Calculated properties

Crystal	System	Theory	Remark	Result
freestanding (100)-oriented film of GeO₂ in the α-PbO₂ structure (Pbcn, 12 cation layers thick)	indexed on a 4.3 × 5.3 × 4.8 Å cell, bare	r2SCAN+rVV10	not checked against measurements	effective coordination number (ECN) in cation layer 1 from the surface, top and bottom averaged 4.8; effective coordination number (ECN) in cation layer 2 from the surface, top and bottom averaged 5.9; effective coordination number (ECN) in cation layer 3 from the surface, top and bottom averaged 6.0; effective coordination number (ECN) in cation layer 4 from the surface, top and bottom averaged 6.0; effective coordination number (ECN) in cation layer 5 from the surface, top and bottom averaged 6.0; effective coordination number (ECN) in cation layer 6 from the surface, top and bottom averaged 6.0
unsupported w-GaN(0001) film (P6_3mc, 10 cation layers)	2×2 cell, with 3 × (OH⁻ added on the positive face and H⁺ added on the negative face) per 35 Å² cell	r2SCAN+rVV10	not checked against measurements	cation layer 1 effective coordination number (layers numbered from the +P face) 4.5
freestanding (112)-oriented tetragonal Hf₀.₅Zr₀.₅O₂ (P42/nmc) thin film with a thickness of 8 cation layers	indexed on a 3.6 × 3.6 × 5.2 Å cell, Hf and Zr in alternate planes, with 2 H2O taken up on each face per 37 Å² cell	r2SCAN+rVV10	not checked against measurements; it may have no barrier to the lower form; sensitive to the arrangement of H; only metastable	effective coordination number CN_eff for cation plane 1, starting from the termination with the higher vacuum level 5.9; effective coordination number CN_eff for cation plane 2, starting from the termination with the higher vacuum level 6.2; effective coordination number CN_eff for cation plane 3, starting from the termination with the higher vacuum level 6.5; effective coordination number CN_eff for cation plane 4, starting from the termination with the higher vacuum level 6.5; effective coordination number CN_eff for cation plane 5, starting from the termination with the higher vacuum level 6.5; effective coordination number CN_eff for cation plane 6, starting from the termination with the higher vacuum level 6.9
a free-standing (101) film of 8 cation layers cut from tetragonal (P42/nmc) HfO2	indexed on a 3.6 × 3.6 × 5.2 Å cell, with 4 H2O taken up on each face per 45 Å² cell	r2SCAN+rVV10	not checked against measurements; it may have no barrier to the lower form; only metastable	effective coordination number (ECN) in cation layer 1 from the surface, top and bottom averaged 6.1; effective coordination number (ECN) in cation layer 2 from the surface, top and bottom averaged 6.6; effective coordination number (ECN) in cation layer 3 from the surface, top and bottom averaged 6.7; effective coordination number (ECN) in cation layer 4 from the surface, top and bottom averaged 6.7